First-principles data

Task: estimate the GW (G₀W₀@r²SCAN) result for Li2TaNbO6 (P4mm).
Answer: computed E_gap 4.1 eV

Task: estimate the r²SCAN result for Zr3CoIn (C2/m).
Answer: computed E_gap 0.0 eV

Task: estimate the HSE06 result for Na3SF (Pnma).
Answer: computed E_gap 3.6 eV

Q: What does r²SCAN give for NaCdF4 (P2_1/c)?
A: The computed E_gap is 0.6 eV.